When an isolated 0.41 nm thick (11-20) slab of trigonal Cu2Al3 in #164 (number of atomic layers: 2, T: 300 K, transport axis: [1-100]) is calculated with PBEsol on rescaled r2SCAN geometries (remark: not checked against measurements), the ballistic conductance per width (Fermi level shifted by -0.2 eV) is 4.18 G₀/nm, the ballistic conductance per width (Fermi level shifted by -0.1 eV) is 4.18 G₀/nm, the ballistic conductance per width (Fermi level shifted by +0.1 eV) is 4.43 G₀/nm and the ballistic conductance per width (Fermi level shifted by +0.2 eV) is 4.08 G₀/nm.

When an O atom (neighbours Ga at 1.82 Å (which has 4 O), Ga at 1.85 Å (4 O), Zn at 2.08 Å (4 O)) in amorphous Ga-Zn oxide (Ga:Zn = 5:1) (defect-free, quenched sample 7, 1 eV broadening, energy scale calibrated to ZnO's measured peak) is calculated with r2SCAN with half a core hole (remark: such values missed their lab check; a learned potential made the glass), the onset of the O K-edge absorption (where the cross-section reaches 0.25 Mb) is 532.78 eV, the centroid of the O K-edge absorption (over 528 to 548 eV) is 538.82 eV, the peak energy of the O K-edge absorption (1st of 2 peaks) is 536.7 eV and the peak energy of the O K-edge absorption (2nd of 2 peaks) is 544.2 eV.

When the point defect In(N) in hexagonal TaN in #189 is calculated with optB86b-vdW on r2SCAN geometries (remark: not checked against measurements; may not be converged with the cell's size), the solution energy (against bulk In and N2) is 11.69 eV.

We ran rev-vdW-DF2//r2SCAN+rVV10 on the ligand transfer F* + ZrCl4 → Cl* + ZrFCl3, which hands Cl to a top Li atom (originally bonded to 5 F) on LiF(100) (cell area 1.18 nm²) (remark: r2SCAN+rVV10 missed its lab check on barriers; a more strongly bound state lies off this path; no saddle was found) and found that its overall barrier (largest rise from any state to a later one, desorption included) is 0.92 eV.

We ran DFT-HSE06 on V_Ge near the interface of HfO2-capped SiO2 on Si0.75Ge0.25(001) strained to Si (depth 7.3 Å into Si0.75Ge0.25 from interface 4 (bottom Si0.75Ge0.25(001)/SiO2 interface), bonded to 1 Ge and 3 Si) (remark: one site in one model; one charge is only metastable; a nearby site is lower; a lower state of another sort isn't counted; not converged with the cell's size; this method missed its lab check) and found that its vertical level above valence band of Si0.75Ge0.25 (charge +2 to +1) is -0.16 eV, its relaxation energy after the vertical transition (charge +2 to +1) is 0.18 eV and its mass-weighted displacement ΔQ between the charge states (+2/+1) is 2.5 amu^½ Å.

When the TS of the ligand exchange ZrF4(g) + SiH2Cl2(g) → ZrHF3(g) + SiHCl2F(g) (step 2 of the 2-step singlet mechanism) is calculated with ωB97X-D3(BJ), the Si-F distance (bond that the reaction forms) is 1.63 Å and the Si-F Mayer bond order (bond that the reaction forms) is 0.95.

We ran DD-r2SCAN + one-dimensional multiphonon theory with HSE06 coupling on Cr on Si's site in Si2N2O in Cmc21 (net spin 1 μB at charge +1 and 2 μB at charge 0) (remark: such values missed their lab check badly, and real capture can be far faster) and found that its direct multiphonon capture cross-section at 300 K (hole capture at charge 0) is 1.1e-16 cm².

We ran HSE06-D3(BJ)//r2SCAN+rVV10 on the ligand transfer F* + SiI(CH3)3 → I* + SiF(CH3)3, which hands I to the added Al atom (originally bonded to 5 F) on AlF3/α-AlF3(01-12) with one AlF3 unit added (cell area 1.92 nm²) (remark: r2SCAN+rVV10 missed its lab check on barriers; a higher saddle may lie on the way; a lower path may exist; the barrier may be largely the molecule's release from another site) and found that its activation barrier (from the adsorbed state) is 1.86 eV, its transition-state energy (relative to the separated reactants) is 0.80 eV and its reverse barrier (from the adsorbed products) is 1.47 eV.

When anatase TiO2 with 1 Pb for Ti and 2 interstitial H in 16 formula units (lowest arrangement found, stress-free, space group C2, the ideal anatase cell's axes a ≤ b, single domain at 0 K and fixed strain) is calculated with DFT-PBEsol (remark: the same calculation in r2SCAN+rVV10 missed its lab check), the lowest principal static permittivity is 29.7, the middle principal static permittivity is 45.1 and the highest principal static permittivity is 47.9.

We ran RPBE//r2SCAN+rVV10 on the etch step (*Si)(*SiH)2SiH + H2O(g) + H2O(g) → (*SiH)2SiH(OH) + *SiH + H2O(g) (H2O breaking the Si-Si back bond, with a second H2O as the proton's relay) on Si(110), with one H on each top Si atom (1.25 nm² cell) (remark: r2SCAN+rVV10 missed its lab check on barriers; a higher saddle may lie on the way; a lower path may exist; the saddle covers only a later part of the step; the saddle covers only part of the step) and found that its reverse barrier (from the adsorbed products) is 2.00 eV.

We ran r2SCAN+rVV10 on a C atom (in C16H40N4Ta; bonded to 2 H, N and C; one of 6 alike) of reacted Ta(NtBu)(NEt2)3 (turned into C16H40N4Ta (with H from the slab, on O)) on OH-terminated m-HfO2(-111) (terminal OH: 2.3 nm⁻², bridging OH: 2.3 nm⁻²) (adsorbate coverage of 0.57 per nm²) (remark: other products may be lower) and found that its shortest bond length C-H is 1.09 Å, its longest bond length C-H is 1.10 Å, its bond length C-N is 1.47 Å, its bond length C-C is 1.52 Å and its height above the adsorbate-free surface's top heavy atom is 2.3 Å.

We ran B3LYP-D4/C-PCM on the intermediate in the aqueous oxidation of the Si-Si bond of SiF3-SiH3 (a cluster model of silicon) by H2O2 with HCl (3 further explicit waters, etchant at 1 mol/L, its parts already together, multistep oxidation; at this point: adduct) and found that its Si-Si distance (bond to the leaving group) is 2.357 Å, its Si-O distance (new bond) is 1.820 Å and its angle between the new bond and the bond to the leaving group is 88 degrees.

When an O atom (bonded to 2 In, 1 Ga and 1 Zn; to 2 In and 1 Ga without the defect; 2.79 Å from the defect) at an O vacancy with one H 3.0 Å away (charge -1; as H on metal; the missing O was bonded to 1 In, 1 Ga and 1 Zn; the metals nearest to the vacant site are Zn at 1.6 Å, In at 2.0 Å, Ga at 2.5 Å, Zn at 3.1 Å and Zn at 3.5 Å) in amorphous InGaZnO4 (cooled at 270 K/ps) is calculated with DFT-r2SCAN (remark: not checked against measurements; a learned potential made the glass; it may ionize in a larger cell; metals trap two of the electrons, and in HSE06 such forms are almost never as stable as charge +1; includes a lasting rearrangement of the glass; without the cell's charged background, about 0.2 eV higher per unit of positive charge; with the core hole its sign may differ), the initial-state O 1s binding-energy shift (relative to its element's mean in the defect-free film) is -0.10 eV and the initial-state O 1s binding-energy shift (relative to the same atom without the defect) is 0.23 eV.

We ran ωB97M-V/SMD//B3LYP-D4 on the aqueous reaction H3PO4 + Ga(OH)2(NHGaF2(H2O))(H2O) → P(O)(OH)2(OGaF2(H2O)) + Ga(OH)2(NH2)(H2O) (un-ionized molecules at 1 M in pure water, without explicit solvation) (remark: checked against only a few measurements) and found that its Gibbs energy of reaction at 25 °C is -30.0 kJ/mol and its electronic energy of reaction is -26.1 kJ/mol.

When Si(Al)–Ti(Al) in AlN (charge 0, spin 1, about C1 symmetry, nucleus: Ti with 4 N at 2.06 to 2.18 Å, part of the defect and with the most spin) is calculated with r2SCAN on HSE06 geometries, the net spin on the atom (in its Voronoi cell) is 1.549 electrons.

When Cr migration by the vacancy mechanism in Ru2Al3 in I4/mmm (on Al's site, paired with a vacancy of Al) is calculated with PBEsol on r2SCAN geometries, the magnetic moment of Cr (in the lowest state) is 0 μB.